First-principles data

Q: What does HSE06 ΔSCF give for a Ga atom (bonded to 4 O at 1.84 to 1.97 Å; 2.0 Å from the defect's centre; 2.4 Å into the amorphous InGaZnO4 from the interface) at an O vacancy (charge +2; 2.2 Å into the amorphous InGaZnO4 from the interface) in a stack of amorphous SiO2/amorphous InGaZnO4 heterostructure (remark: atoms' shifts narrowly missed their lab check; one small model of the interface; includes a wider rearrangement of the stack; an unsure alignment; the defect has rebonded away from its first site)?
A: The Ga 2p chemical shift relative to the same atom in the absence of the defect is 0.33 eV.